Simulation summary

At the DFT (r2SCAN) level, TiPt5Hg2 in P4/mmm shows a B_0 of 192 GPa.